quasi-skutterudite Ca3Ir4Sn13: theory against experiment

### Band gap
| source | value | notes |
|---|---|---|
| r2SCAN | 0.00 eV | calculated |
| expt. | 0 eV | cP40, a metal, no gap |